Simulation summary

Calculations on NbMo6 (10-10) (R-3, #148) (slab thickness = 6.8 Å) with r²SCAN+SOC (remark: doubtful: it includes the strain energy of another functional's geometry) yield a surface energy per unit area of 3.21 J m-2.
Calculations on the (110) surface of Ti3WIr2 (P4/mmm) (8.8 Å film) with HSE06 (remark: doubtful: it includes the strain energy of another functional's geometry) yield a surface energy per unit area of 2.47 J m-2.
Calculations on BaHfSe3 (001) (Cmcm, #63) (slab thickness = 5.2 Å) with PBEsol yield an ionization energy of 4.76 eV.
Calculations on BeAg2SnTe4 (I-42m) with PET-MAD-S 1.6 (machine-learned potential) (remark: without LO-TO splitting) yield a maximum zone-center phonon frequency (no LO-TO splitting) of 453 cm⁻¹.